At the PW91 level, a nanosheet of ordered Sn₀.₅Ge₀.₅Se₂ shows a CBM depth below vacuum of 5.62 eV.
At the PBEsol level, a nanosheet of Hf₂ZrSe₃S₃ shows a CBM depth below vacuum of 5.17 eV.
According to PBEsol, a (11-20)-oriented ordered Hg₀.₅Zn₀.₅Se₀.₅Te₀.₅ surface [P3m1] (6.5 Å thick layer) has a CBM depth below vacuum of 4.12 eV.
At the PBEsol level, the (010) surface of MgZn2SeTe2 [Imm2] (8.6 Å film) shows a CBM depth below vacuum of 3.88 eV.
At the MS2 level, a nanosheet of Al₃BN₄ shows a CBM depth below vacuum of 2.24 eV.
At the HSE06@PBE level, a (0 0 1)-oriented rutile-type SiO₂ surface (5.4 Å thick layer) shows a CBM depth below vacuum of 3.07 eV. Experiment gives SiO2 (amorphous) an electron affinity of 0.9 eV (298 K).
At the LDA level, the (11-20) surface of MgHgSe2 [P3m1] (8.5 Å film) shows a CBM depth below vacuum of 4.59 eV.
According to HSE06@PBE, a nanosheet of MoSeTe [Cm] (thickness of 2 layers) (remark: doubtful) has a CBM depth below vacuum of 3.49 eV.